{"compound": "tetragonal CdBaAsF(100)", "space_group": "P4/nmm, No. 129", "system": "thickness t = 13.1 Å", "method": "PBEsol", "average distance from each atom to its closest neighbor [angstrom]": 2.633, "geometric slab thickness excluding atomic radii [angstrom]": 11.18, "smallest interatomic separation [angstrom]": 2.523}